First-principles data

Calculations on a Ga atom (bonded to 4 O; 3.25 Å from the defect) at an O vacancy holding one H (charge +1; as H on metal; the missing O was bonded to 1 In and 2 Ga; nearest metals Ga at 1.5 Å, Ga at 2.0 Å, In at 2.5 Å, In at 3.2 Å and Ga at 3.6 Å) in amorphous InGaZnO4 cooled from the melt at 3 K/ps with r2SCAN meta-GGA (remark: not checked against measurements; a learned potential made the glass; includes a lasting rearrangement of the glass; without the cell's charged background, about 0.2 eV higher per unit of positive charge; with the core hole its sign may differ) yield an initial-state Ga 1s core-level binding energy shift relative to the Ga average in the defect-free film of 0.22 eV and an initial-state Ga 1s core-level binding energy shift relative to the same atom in the defect-free structure of -0.07 eV.